First-principles data

| crystal | space group | case | functional | remark | result |
|---|---|---|---|---|---|
| Si | Fd-3m | slip by 1/2[1-10] on (111), in the shuffle set, under 2% compressive biaxial strain in the plane | HSE06 on r2SCAN geometries | not checked against measurements | unstable stacking fault energy (relaxed only along the normal) 1838 mJ/m² |
| gas-phase dissociative ionization e⁻ + VMe2 → VMe + CH3⁺ + 2 e⁻ | - | - | B2GP-PLYP-D3(BJ)//ωB97X-D3(BJ) | not checked against measurements | thermochemical threshold energy at 0 K 12.16 eV |
| O vacancy with two H inside, in amorphous InGaZnO (cation ratio In:Ga:Zn = 10:1:1) | - | - | HSE06 (relaxed in HSE06) | a learned potential made the glass; not checked against measurements; the RPA puts such levels lower in energy | standard deviation over sites of the transition level (+2/0) 0.18 eV; standard deviation over sites of the transition level (+2/0, after any downhill hop at each charge) 0.26 eV |
| ethylenediamine-assisted hydrolysis of the Si–O bond in Si(OH)3-OSiH3 (SiO2 cluster model) in aqueous solution | - | 1 M etchant, 3 more waters treated explicitly, associative channel | r2SCAN-D4/SMD//B3LYP-D4 | this method missed its lab check; the change with temperature is unreliable | log10 of the Eyring rate per bond in s⁻¹ (80 °C, 1 mol/L of etchant) 4.7 |